Compound	Space group	Theory	Remark	Result
Ba<sub>2</sub>ZnSn<sub>3</sub>	Pmm2, No. 25	DFT (r2SCAN)	-	volume 33.5 Å³ per atom
triclinic NaCo₂(SO₃)₂(OH)·H₂O	P1̄	r2SCAN+U+rVV10	-	hole mass (at 17° from the normal to the bc plane) 4.5 m_e; hole mass (at 17° from [011]) 5.1 m_e; hole mass (at 14° from [1−11]) 16 m_e
ordered Sr<sub>0.75</sub>Ca<sub>0.25</sub>	Pmmm, No. 47	DFT (r2SCAN)	-	computed band gap 0.00 eV
HgBeS<sub>2</sub>	I-42d, No. 122	DFT (r2SCAN)	-	electron mass (in the ab plane) 0.24 m_e; electron mass (along c) 0.32 m_e
monoclinic K₃La₂ErSe₆	C2/m	hybrid DFT (HSE06)	4f levels left out	computed least direct gap 3.23 eV
IrPt<sub>2</sub>Sn<sub>4</sub>	R-3m, No. 166	DFT (r2SCAN)	-	resistivity times mean free path along worst axis 29.5 ×10⁻¹⁶ Ω m²
Cu<sub>2</sub>ZnSi	R3m, No. 160	DFT (r2SCAN)	-	volume 12.4 Å³ per atom
Bi2Cu2O2TeSe	P4mm	DFT (r2SCAN)	-	quadrupole coupling size (O) 0.703 MHz; highest NQR line (O) 0.205 MHz; field gradient Vzz (Te) 12.5 ×10²¹ V/m²; field gradient's asymmetry (Te) 0.00; field gradient Vzz (Se) 0.53 ×10²¹ V/m²; field gradient's asymmetry (Se) 0.00
C<sub>17</sub>H<sub>23</sub>Cl<sub>2</sub>N<sub>3</sub>O<sub>2</sub>Zn	P1, No. 1	r2SCAN+rVV10	-	mean Bader basin volume (N) 13.0 Å³; mean Bader basin volume (H) 6.5 Å³; mean Bader basin volume (Zn) 11.1 Å³; mean Bader basin volume (C) 8.6 Å³; mean Bader basin volume (O) 15.1 Å³; mean Bader basin volume (Cl) 33.1 Å³
Sr<sub>3</sub>Al<sub>2</sub>Bi<sub>4</sub>	C2/c, No. 15	r2SCAN + spin-orbit coupling	-	valence spin splitting 0.00 meV; valence spin splitting coefficient α 0.00 eV Å; conduction spin splitting 0.00 meV; conduction spin splitting coefficient α 0.00 eV Å
SrIrCl6	C2/m	hybrid DFT (HSE06)	-	computed band gap 1.15 eV
Na<sub>2</sub>CaMnBr<sub>6</sub>	R3, No. 146	r2SCAN+U+rVV10	-	electron density of states mass 17 m_e; effective density of conduction states at 300 K 1.7e+21 per cm³; distance to the next conduction band of its spin 0.02 eV; hole mass 27 m_e; hole density of states mass 22 m_e; effective density of valence states at 300 K 2.6e+21 per cm³
Ra<sub>2</sub>Cu<sub>3</sub>O<sub>4</sub>Cl<sub>2</sub>	I4/mmm, No. 139	DFT (r2SCAN)	-	nearest neighbours (Cu–O) 1.91 Å; nearest neighbours (Ra–O) 2.86 Å; nearest neighbours (Ra–Cl) 3.24 Å
Sc4PdCu2Ga	R-3m	DFT (r2SCAN)	metallic, and in good metals electrons carry most of the heat	bulk over shear modulus 2.29; longitudinal sound speed 5.26 km/s; transverse sound speed 2.76 km/s; mean sound speed 3.09 km/s; Debye temperature 353 K; minimum lattice thermal conductivity 0.88 W/(m K)
YIn3Np2Te6	C2/m	hybrid DFT (HSE06)	-	computed least direct gap 1.14 eV
Gd<sub>2</sub>Co<sub>3</sub>Zn<sub>14</sub>	R-3m, No. 166	DFT (r2SCAN)	-	volume 15.0 Å³ per atom